VAsO5 [P-1] was studied in PBE+D3(BJ) (remark: doubtful), where its orientationally averaged effective hole mass (harmonic average) equals 7.518 m_e.

A free-standing 2D crystal of 2H-MoTe2 [P63/mmc] (1L nanosheet) was studied in rev-vdW-DF2 (remark: doubtful: two programs disagree under rev-vdW-DF2), where its orientationally averaged effective hole mass (harmonic average) equals 0.689 m_e.